An O atom (bonded to 3 In; 2.78 Å from the defect) at interstitial H (charge +1; as a hydroxyl; nearest metals In at 2.5 Å, In at 2.6 Å, In at 2.7 Å, In at 2.8 Å and In at 2.9 Å) in amorphous In2O3 was studied in LAK on r2SCAN geometries (remark: such values missed their lab check; a learned potential made the glass; the sign means little, as η is near 1), where its quadrupole coupling C_Q of ¹⁷O equals -4.35 MHz.
Within DFT-r2SCAN, a Si dangling bond (backed by three C) with added SH near the interface of Al2O3 on 4H-SiC(0001) (0.9 Å deep in 4H-SiC, interface 1, Si-face (0001) 4H-SiC/Al2O3) (remark: one site in one model; a metastable level in HSE06; a lower structure may be missing; the passivant also bonds to other atoms; the passivant doesn't stay bonded at the defect; the defect moves or rebonds away from this site; its depth differs with its charge; the same calculation in HSE06 missed its lab check) is found to have a transition level above valence band of 4H-SiC (+2/+1) of 0.12 eV.
A defect pair of N replacing O and N replacing O in hafnon (hafnium silicate) (charge -1, spin 1/2, about C1 symmetry, nucleus: O with 1 Si at 1.62 Å and 2 Hf at 2.18 to 2.23 Å, 2.85 Å from the atom with the most spin) was studied in DFT-HSE06 (remark: this charge is never the stable one), where its isotropic ¹⁷O hyperfine coupling a equals -7.98 MHz, its axial ¹⁷O hyperfine coupling b (A∥ = a + 2b) equals -2.57 MHz, its net spin on the atom (in its Voronoi cell) equals 0.013 electrons, its net s spin on the atom (in its PAW sphere) equals 0.001 electrons and its net p spin on the atom (in its PAW sphere) equals 0.011 electrons.
Within ωB97M-V//ωB97X-D3(BJ), the gas-phase reaction HfCpCl3 + Si(NH2)(OSiH3)3 → Hf(NH2)CpCl2 + SiCl(OSiH3)3 (second reactant: a molecular model of an amino group on oxide; surface modeled: silicon oxynitride) (remark: not checked against measurements) is found to have a Gibbs energy of reaction at 400 °C and 1 bar of 61.0 kJ/mol.
Within ωB97M-V//r2SCAN+rVV10, ZrCl4 adsorbed on bare 4H-SiC(11-20) (adsorbed without dissociation, 0.93/nm²) (remark: the same calculation in r2SCAN+rVV10 missed its lab check) is found to have an adsorption energy (negative if bound) of -3.24 eV.
An O atom (neighbours Ga at 1.83 Å (which has 4 O), Ga at 1.91 Å (5 O), Zn at 1.91 Å (4 O); 1.79 Å from the defect) at an O vacancy (charge +2; the missing O was bonded to 1 In, 1 Ga and 1 Zn; nearest metals Zn at 1.7 Å, Ga at 1.9 Å, In at 2.3 Å, Ga at 3.5 Å and Ga at 3.8 Å) in amorphous In-Ga-Zn oxide (In:Ga:Zn = 2:3:1) was studied in LAK on r2SCAN geometries (remark: such values missed their lab check; a learned potential made the glass), where its quadrupole coupling C_Q of ¹⁷O equals 4.77 MHz and its field-gradient asymmetry η equals 0.51.
The etch step *OH + *OH → *O + H2O(g) (H2O forming from OH and a neighbouring OH; once the site has reacted with 2 HF) on m-WO3(001), clean surface (surface unit cell of 1.08 nm²) was studied in ωB97M-V//r2SCAN+rVV10 (remark: not checked against measurements; the initial surface may have a lower form), where its reaction energy (to the separated products) equals 2.06 eV and its reaction energy (to the adsorbed products, before desorption) equals -0.19 eV.
The band of the symmetric N-H stretch of weakly hydrogen-bonded NH2 bonded to Si (mixed with the symmetric N-H stretch of weakly hydrogen-bonded NH2 bonded to Hf and Si; one mode per cell) at the reacting site after the step N-H* + HfCl4 → N-HfCl3* + HCl on amorphous Si3N4 surface carrying 4.3 × 10¹⁴ NH2/cm² and 4.3 × 10¹⁴ NH/cm² (1.2 nm² supercell) was studied in DFT-PBEsol (remark: one small patch, and a learned potential made the glass; the product may have lower forms), where its mean length of the stretching bonds equals 1.028 Å.
Within optB86b-vdW on r2SCAN geometries, an In interstitial in Ta4N5 (I4/m, no. 87) (remark: not checked against measurements; it pushes an atom of Ta off its site) is found to have a solution energy (against bulk In) of 4.76 eV.
Within PBEsol ΔSCF on r2SCAN+rVV10 geometries, an O atom (in C5HF6O2; bonded to C, and to Hf of the surface; one of 2 alike) of reacted hexafluoroacetylacetone (enol) (split into C5HF6O2 (on Hf) and H (on O)) on fluorinated monoclinic HfO2(001), with 7.6 bridging F per nm² (coverage 0.95 per nm²) (remark: not checked against measurements; one of several forms of this termination; the surface is metastable, as it has a lower form; other products may be lower) is found to have a core-level O 1s binding-energy shift (relative to O bonded to C in gaseous Hhfac) of -1.08 eV.
Within HSE06 ΔSCF on r2SCAN geometries, a Ga atom (neighbours O at 1.81, 1.82 and 1.87 Å; H at 1.67 Å; nearest metal Ga at 3.01 Å; 1.67 Å from the defect) at interstitial H (charge -1; as H on metal; nearest metals Ga at 1.7 Å, In at 1.8 Å, Ga at 2.7 Å, In at 3.1 Å and Ga at 3.3 Å) in amorphous In-Ga oxide (In:Ga = 1:1) (remark: not checked against measurements; a learned potential made the glass; usually not the lowest form at this charge; includes a lasting rearrangement of the glass; without the cell's charged background, about 0.2 eV higher per unit of positive charge) is found to have a core-level Ga 2p binding-energy shift (relative to its element's mean in the defect-free film) of -0.02 eV.
Within LAK on r2SCAN geometries, an O atom (of a hydroxyl; neighbours Ga at 1.92 Å (which has 5 O), Ga at 2.17 Å (5 O); H at 0.970 Å; 0.97 Å from the defect) at interstitial H (charge -1; as a hydroxyl; nearest metals Ga at 2.3 Å, Ga at 2.3 Å, Zn at 3.0 Å, Ga at 3.0 Å and Ga at 3.1 Å) in amorphous gallium zinc oxide with an atomic Ga:Zn ratio of 5:1 (remark: such values missed their lab check; a learned potential made the glass; the structure isn't a minimum in HSE06; metals trap two of the electrons) is found to have a quadrupole coupling C_Q of ¹⁷O of 6.19 MHz and a field-gradient asymmetry η of 0.87.
Within DFT-r2SCAN, a defect pair of In replacing Ga and Al replacing Ga in wurtzite gallium nitride (charge 0, atom: Al with 4 N at 1.87 to 1.90 Å, part of the defect) is found to have a Bader charge of Al (ground state) of 2.41 e.
Within LAK on r2SCAN geometries, a Zn atom (bonded to 4 O; 3.90 Å from the defect) at an O vacancy (charge +2; the missing O was bonded to 4 Zn; nearest metals Zn at 2.1 Å, Zn at 2.6 Å, Zn at 2.8 Å, Zn at 2.9 Å and Ga at 3.5 Å) in amorphous In-Ga-Zn oxide (In:Ga:Zn = 1:3:6) (remark: such values missed their lab check; a learned potential made the glass) is found to have a quadrupole coupling C_Q of ⁶⁷Zn of 27.6 MHz.
Within RPBE on r2SCAN+rVV10 geometries, a wurtzite AlN(0001) capacitor with short-circuited Pt(111) electrodes (8 cation planes thick, fcc Pt strained to fit the film, abrupt single-domain model, with 1 N removed and 1 O added for each outermost cation at its top interface, polarized toward the top interface) (remark: not checked against measurements; an electrode reconstructed; an electrode reconstructed in the reference capacitor) is found to have a shift of the top interface's electron barrier from the stoichiometric interface's of -2.46 eV.
Within TASK, V_O near the interfaces of SiO2 on polar-terminated Al0.25Ga0.75N (Al0.25Ga0.75N(000-1)/a-SiO2, N face, interface 2, 5.8 Å into a-SiO2, site coordinated by 2 Si) (remark: one site in one model; a nearby site is lower; a lower state of another sort isn't counted; not converged with the cell's size; the same calculation in HSE06 missed its lab check) is found to have a transition level above valence band of Al0.25Ga0.75N (+2/0) of 0.67 eV.
tetragonal (P42/nmc) Hf0.5Zr0.5O2:Sr with Sr at a cation-site fraction of 3.12% and compensating V_O at an O-site fraction of 1.56% (polar-phase (111) in-plane lattice, ε∥ = +3%, this phase in its lowest-energy epitaxial orientation, single quasirandom Zr16Hf15SrO63 supercell) was studied in HSE06 on r2SCAN+rVV10 geometries (remark: not checked against measurements; the tetragonal cell is distorted, and is tetragonal only on average), where its highest filled level relative to the polar Pca21 film's (aligned at the anions) equals -0.03 eV and its lowest empty level relative to the polar Pca21 film's (aligned at the anions) equals 0.36 eV.
A Fe substitutional in α-germanium (at the measured lattice, charge -2, spin 2, about D2d symmetry, nucleus: Ge with 4 Ge at 2.45 Å, 7.99 Å from the atom with the most spin, mean of 8 alike) was studied in DD-PBE0 on HSE06 geometries (remark: the isotropic part lacks core polarization), where its isotropic ⁷³Ge hyperfine coupling a equals -1.35 MHz and its axial ⁷³Ge hyperfine coupling b (A∥ = a + 2b) equals -0.08 MHz.
a nitrogen dangling bond with two Si neighbours and one Ga neighbour plus an added H atom, near the interface of Si3N4 grown on the polar faces of Al0.25Ga0.75N (Al0.25Ga0.75N(0001) metal face/a-Si3N4 interface 1, 1.1 Å into the Si3N4) was studied in HISS (remark: one site in one model; a lower structure may be missing; not checked against measurements), where its binding energy (positive if bound) relative to a free H atom (charge 0 before and after) equals 4.32 eV, its binding energy (positive if bound) relative to a free H atom (Fermi level at mid-gap of Al0.25Ga0.75N) equals 4.16 eV and its binding energy (positive if bound) relative to a free H atom (Fermi level at the CBM of Al0.25Ga0.75N) equals 1.86 eV.
Within PBEsol (partly with r2SCAN force constants) + T-matrix, B replacing Se in zinc blende ZnSe (net charge: -1, number of unpaired electrons: 2) (remark: not checked against measurements; the defect's scattering is probably a little low; a charged defect's resonance can depend on the cell's size; leaves out scattering by the defect's spin or reorientation; from a small supercell, whose images affect the defect strongly) is found to have a lowest resonant phonon-scattering frequency (sharp or broad, from the scattering phase shifts) of 2.8 THz.
Within DD-r2SCAN, a defect pair of an O vacancy and Ti replacing Ga in β-gallium(III) oxide (Ga site with 6 O neighbours at a mean 2.00 Å and O site with 3 Ga neighbours at a mean 1.87 Å, magnetic moment 1 μ_B at q = +2 and 0 μ_B at q = +1, metastable configuration at q = +2) (remark: one charge is never the lowest (negative U); the pair isn't bound at some charges; such values missed their lab check) is found to have an emission width at 0 K (electron capture at charge +2) of 0.54 eV.
The removal of one surface atom as WBr4(g) on clean W(110) surface after uptake of 7.1 Br atoms/nm² (surface unit cell of 0.85 nm²) was studied in r2SCAN+rVV10 (remark: not checked against measurements; an upper bound), where its removal energy (at the easiest site found, with any ligands taken from the surface) equals 9.91 eV.
gaseous Sn(N(CH3)2)3(C2H5) was studied in ωB97X-D3(BJ), where its dipole moment equals 1.15 D.
Within DFT-r2SCAN, a hydroxyl's O at interstitial H (charge +1) in amorphous indium zinc oxide with an atomic In:Zn ratio of 1:2 (remark: such values missed their lab check; a learned potential made the glass; some sites aren't minima in HSE06; some sites include a lasting rearrangement of the glass) is found to have a size of the quadrupole coupling C_Q of ¹⁷O (mean over the 9 sites where it's bonded to 1 In and 2 Zn) of 5.32 MHz and a size of the quadrupole coupling C_Q of ¹⁷O (mean over the 6 sites where it's bonded to 3 Zn) of 4.23 MHz.
Within DD-PBE0 on r2SCAN+rVV10 geometries, perovskite SrHfO3 with 1 Cd for Sr in 8 formula units (stress-free, space group P-4m2) (remark: not checked against measurements) is found to have a calculated band gap of 6.2 eV.
Within RPBE//rev-vdW-DF2, SiF2N(CH3)2* → N(CH3)2* + SiF2* on the Ni/Si-terminated NiSi(010) surface (b < a < c) is found to have an activation barrier from the adsorbed reactant of 0.62 eV.
An O atom (bonded to 2 In and 2 Zn; 3.33 Å from the defect) at interstitial H (charge +1; as a hydroxyl; nearest metals In at 2.5 Å, Zn at 2.5 Å, In at 2.6 Å, In at 2.8 Å and In at 3.0 Å) in amorphous phase of In-Ga-Zn-O with 4:1:1 cation stoichiometry was studied in HSE06 on r2SCAN geometries (remark: such values missed their lab check; a learned potential made the glass), where its quadrupole coupling C_Q of ¹⁷O equals 2.98 MHz.
Within HISS + transition-state theory with a kT/h prefactor, a Ge dangling bond with two Ge and one Si back-bond near the SiO2/Si0.25Ge0.75(001) interface, the Si0.25Ge0.75 relaxed (0.5 Å into the Si0.25Ge0.75 from interface 2, total charge 0, reaction: Ge-H + HF → Ge-F + H2) (remark: one path at one site in one model; not checked against measurements) is found to have a log10 of the zero-point-corrected forward rate per second (at 125 °C) of -8.8 and a log10 of the zero-point-corrected forward rate per second (at 400 °C) of 0.3.
Within LC-ωPBE-D3(BJ)/SMD//B3LYP-D4, aqueous-phase Hf–O bond scission in the cluster model Hf(OH)3–OZr(OH)3 of doped or mixed HfO2, etchant OH⁻ (microsolvated by 3 additional H2O, c(etchant) = 1 mol/L, bond hydrolysis) (remark: this method missed its lab check; the change with temperature is unreliable; the metal has fewer neighbors than in many solids, so may react far more easily than its film; the metal may hold too few waters; ωB97M-V's barriers on metals are below measured ones; forms with a further bridge, which can be much lower, were left out) is found to have a log10 of the Eyring rate per bond in s⁻¹ (80 °C, 1 mol/L of etchant) of 3.4.
The reaction Zn-O-H* + ZrCl4 → Zn-O-ZrCl3* + HCl (next cycle's ligand exchange; following O-H* + ZnMe2 → O-ZnMe* + CH4 and then O-ZnMe* + H2O → O-Zn(OH)* + CH4; the grafted Zn is bonded to one O and one OH of the surface) on hydroxylated α-cristobalite SiO2(101) (single silanols, 4.9 OH/nm²) (1.63 nm² surface cell) was studied in r2SCAN+rVV10, where its H-Cl distance at the transition state (a bond that the reaction forms) equals 1.39 Å, its Zr-O distance at the transition state (a bond that the reaction forms) equals 1.91 Å, its O-H distance at the transition state (a bond that the reaction breaks) equals 1.51 Å, its Zr-Cl distance at the transition state (a bond that the reaction breaks) equals 2.87 Å and its lower bound on the transition state's imaginary frequency equals 280 cm-1.
initially bare GaAs(110), after adsorbing 13.3 H per nm² (1.35 nm² cell) was studied in r2SCAN+rVV10 (remark: a rebuilt layer, which a real surface needn't reach), where its mean Bader charge (added H bonded to 1 Ga) equals -0.37 e and its mean H-Ga bond length (added H bonded to 1 Ga) equals 1.554 Å.
Within ωB97M-V/SMD//B3LYP-D4, intermediate II of the aqueous-phase hydrolysis of Si–N in SiF3–N(CH3)2 (SiCN cluster) (3 further explicit waters, in pure water, associative path; at this point: adduct) is found to have a Si-N Wiberg bond order (bond to the leaving group) of 0.70, an intrinsic atomic orbital charge on the central Si of 1.95 e, an intrinsic atomic orbital charge on the leaving N of -0.70 e and a Si-O Wiberg bond order (new bond) of 0.65.